r2SCAN run on Fe2NiPd6 in Fmmm finished: saturation magnetisation μ_0M_s = 0.87 T, spin polarization of the density of states at the Fermi level = -53 %
r2SCAN run on Ni3IrGa2 in P2/m finished: saturation magnetisation μ_0M_s = 0.070 T, spin polarization of the density of states at the Fermi level = -3 %
r2SCAN+U run on LiMn2(P2O7)2 in P1 finished: saturation magnetisation μ_0M_s = 0.33 T
r2SCAN run on LuFe4Al8 in I4/mmm finished: saturation magnetisation μ_0M_s = 0.43 T, spin polarization of the density of states at the Fermi level = -45 %
r2SCAN run on Fe7InN2 in Fm-3m finished: saturation magnetisation μ_0M_s = 1.80 T, spin polarization of the density of states at the Fermi level = -79 %
r2SCAN+U run on LiPbMoF6 in P-31c finished: saturation magnetisation μ_0M_s = 0.26 T
r2SCAN run on Ba4YNb3O12 in Im-3m finished: saturation magnetisation μ_0M_s = 0.069 T, spin polarization of the density of states at the Fermi level = 59 %
r2SCAN run on Pu2BrF4 in R-3m finished: saturation magnetisation μ_0M_s = 1.06 T, spin polarization of the density of states at the Fermi level = 100 %
r2SCAN+rVV10 run on Fr2NpCl6 in Fm-3m finished: saturation magnetisation μ_0M_s = 0.12 T
r2SCAN run on Sc6Zr2N in C2/c finished: saturation magnetisation μ_0M_s = 0.18 T, spin polarization of the density of states at the Fermi level = -6 %
r2SCAN run on Ti8Co3Ag in P4/mmm finished: saturation magnetisation μ_0M_s = 0.10 T, spin polarization of the density of states at the Fermi level = 5 %
r2SCAN+rVV10 run on C26H28Cl2CuN4O8 in P-1 finished: saturation magnetisation μ_0M_s = 0.018 T
r2SCAN run on Ti9Cr4Co in P63/mmc finished: saturation magnetisation μ_0M_s = 0.13 T, spin polarization of the density of states at the Fermi level = -53 %
r2SCAN run on NiPt2Zn in P4/mmm finished: saturation magnetisation μ_0M_s = 0.26 T, spin polarization of the density of states at the Fermi level = -38 %
r2SCAN run on TlPuO3(SeO3) in P1 finished: saturation magnetisation μ_0M_s = 0.069 T
r2SCAN run on TiSnSe2 in P63/mmc finished: saturation magnetisation μ_0M_s = 0.084 T, spin polarization of the density of states at the Fermi level = 65 %
r2SCAN run on RbMg(SO4)2 in P-3 finished: saturation magnetisation μ_0M_s = 0.065 T, spin polarization of the density of states at the Fermi level = -100 %
r2SCAN run on LuCuB5O10 in Ibam finished: saturation magnetisation μ_0M_s = 0.071 T
r2SCAN+rVV10 run on TiBiH in P4/nmm finished: saturation magnetisation μ_0M_s = 0.028 T, spin polarization of the density of states at the Fermi level = 4 %
r2SCAN+U run on SrInPuCl6 in P-31c finished: saturation magnetisation μ_0M_s = 0.19 T
r2SCAN+U run on CuMn2(PO4)2 in P-1 finished: saturation magnetisation μ_0M_s = 0.68 T
r2SCAN run on FrZn2F6 in P-31m finished: saturation magnetisation μ_0M_s = 0.071 T, spin polarization of the density of states at the Fermi level = -100 %
r2SCAN+U run on KTl2MoF6 in Fm-3m finished: saturation magnetisation μ_0M_s = 0.19 T
r2SCAN run on Sr2CaReO6 in P21/c finished: saturation magnetisation μ_0M_s = 0.085 T, spin polarization of the density of states at the Fermi level = 100 %